Calculated properties

* low-density amorphous InGaZnO4 (4.75 g/cm³), O atom (bonded to 3 In and 1 Ga; 3.66 Å from the defect) at an O vacancy holding one H (charge -1; as H on metal; the missing O was bonded to 1 In, 1 Ga and 1 Zn; nearest metals Zn at 1.6 Å, Ga at 2.0 Å, In at 2.5 Å, Ga at 3.2 Å and Zn at 3.7 Å): r2SCAN meta-GGA (remark: not checked against measurements; a learned potential made the glass; metals trap two of the electrons, and in HSE06 such forms are almost never as stable as charge +1; without the cell's charged background, about 0.2 eV higher per unit of positive charge; with the core hole its sign may differ) O 1s binding energy shift without final-state effects, relative to the O average in the defect-free film -0.25 eV, initial-state O 1s core-level shift (CLS) from the same atom's binding energy in the pristine structure -0.82 eV